GGA-PBEsol predicts that Ba2AuCu(11-20) (space group R3m) (film thickness 9.1 Å) has a specific surface energy of 0.57 J/m2.
GGA-PBEsol gives Mg substituting for Bi in Ba2BiTaO6 (space group R-3) (1 in 4) (remark: doubtful) a substitutional energy of -2.65 eV.
vdW-DF3-opt2 gives Ge3Si2C(100) (space group I-4m2) (5.5 Å film with H-terminated surfaces) an ionization potential of 4.32 eV.
r²SCAN+rVV10 gives the Hf(V) defect (next to 4 Ti and 4 V) in TiV2Ir (space group F-43m) (1/16 substitution) a density of electronic states g(E) within roughly 0.4 eV on either side of the Fermi level of 0.832 states/eV per atom.
r²SCAN predicts that the V(W)⁰ defect in WPdNi4 (space group F-43m) (vs. pure elements, 24 atoms/cell) has an energy of formation of 2.83 eV.
RS-DDH gives the Pd(Al) defect in rhombohedral LaAlO3 (1/8 substitution) a total magnetization of the cell of 1 Bohr magnetons.
HSE gives the Se(Au)⁰ defect in Au3TaSe4 (space group P-43m) (simulation box of 32 atoms) (remark: doubtful) a calculated largest Eg near the Fermi energy of 0.422 eV and a calculated HOMO-LUMO energy gap ΔEHL of 0.000 eV.
GGA-PBEsol predicts that S substituting for O (site 2 of 2) in Mg5VO6 (space group C2/m) (1 in 18) has a total magnetization of the cell of 9 Bohr magnetons and a largest atomic spin magnetic moment of 2.298 Bohr magnetons.
DD-r²SCANH predicts that BaGaBO3F2 (space group P63/m) has a calculated largest Eg near the Fermi energy of 9.411 eV and a calculated HOMO-LUMO energy gap ΔEHL of 9.411 eV.
r²SCAN+D3(BJ) gives the V(Ge)⁰ defect in HfGeO4 (space group P4/nbm) (simulation box of 48 atoms) a calculated HOMO-LUMO energy gap ΔEHL of 3.577 eV.
r²SCAN+rVV10 gives a sheet of TaSn4S5Se5 (space group Cm) (1 layer) a cleavage energy Ecl of 0.27 J/m2.
mTASK predicts that a sheet of BSe (space group R-3m) (4 layers) has an ionization potential of 5.01 eV.
GGA-PBEsol predicts that ordered MgS0.2Te0.2Se0.6 (space group Cm) has an E_f of -1.16 eV atom⁻¹.
r²SCAN+rVV10 predicts that a neutral Ta vacancy in TaCoSi (space group Pnma) (24-atom cell, from the pure elements) has an energy of formation of 3.91 eV.
r²SCAN+D3(BJ)-ATM gives AuCuZn2(100) (space group Pmmn) (film thickness 8.8 Å) a work function φ of 4.76 eV.
rVV10 gives the Te(Sb)⁰ defect (site 2 of 4) in Sb6STe8 (space group Cm) (vs. pure elements, 30 atoms/cell) an energy of formation of 0.87 eV.
r²SCAN gives the (11-20) surface of NiPtBi2 (space group P-3m1) (4.3 Å film) a specific surface energy of 0.49 J/m2.
PET-OMAD-S (machine-learned potential) predicts that the Ga(Al)⁰ defect (site 3 of 3) in GaAl5As6 (space group Pmm2) (vs. pure elements, 24 atoms/cell) has an energy of formation of 0.25 eV.
HSE predicts that the N(O) defect (site 2 of 3) in ordered Ba0.5Ca0.5HfO3 (space group Imm2) (1/18 substitution) has a calculated largest Eg near the Fermi energy of 2.430 eV, a calculated HOMO-LUMO energy gap ΔEHL of 2.164 eV, a total magnetization of the cell of 1 Bohr magnetons and a largest atomic spin magnetic moment of 0.715 Bohr magnetons.
SevenNet-l3i5 (machine-learned potential) gives CaInGe (space group P63/mmc) a Hill shear modulus of 10.12 GPa, a Young's modulus (Voigt–Reuss–Hill average) of 28.09 GPa, a second-order elastic constant C11 of 63.26 GPa, a second-order elastic constant C12 of 52.97 GPa, a second-order elastic constant C13 of 32.43 GPa and a second-order elastic constant C33 of 40.88 GPa.
TASK gives the (001) surface of Pt4Ag (space group C2/m) (12.0 Å film) a density of electronic states g(E) within roughly 0.2 eV on either side of the Fermi level of 1.284 states/eV per atom.
GGA-PBEsol gives the (100) surface of Sc2Se3 (space group P21/m) (13.0 Å film) an ionization potential of 6.47 eV.
GGA-PBEsol gives Cu3ScAl2SiSe8 (space group P-4) a hole conductivity effective mass (directional harmonic mean) of 0.939 mₑ and a mixing enthalpy with respect to P-4 Cu3Sc3SiSe8 and P-4 Cu3Al3SiSe8 of 4.043 meV per atom.
GGA-PBEsol predicts that AgCu3Ni2Sn2(11-20) (space group R-3m) (film thickness 8.6 Å) has a density of electronic states g(E) within roughly 0.2 eV on either side of the Fermi level of 0.454 states/eV per atom.